Simulation summary

## trigonal VSi5C6 (space group #156)
PBE results
density: 3.409 g/cm³
mean distance to the nearest neighbour: 1.898 Å
lattice constant a: 3.099 Å
lattice constant c: 15.43 Å
mean distance from the V site to its 4 nearest neighbours: 1.969 Å

## rock-salt ZnO (space group #225)
LDA results
remark: doubtful: it includes the strain energy of another functional's geometry
energy of formation: -1.52 eV/atom
experiment: ZnO (P63mc): formation enthalpy = -348.28 kJ/mol (298.15 K)

## tetragonal Li2PbNAs (space group #123), -0.5% biaxial strain parallel to (001)
PBE results
calculated band gap: 0.00 eV

## trigonal SnPb2Si3Ge6 (space group #157), -1.6% biaxial strain parallel to (0001)
PBEsol results
energy relative to the unstrained cell: 5.783 meV/atom
mean in-plane stress, positive in tension: -2.343 GPa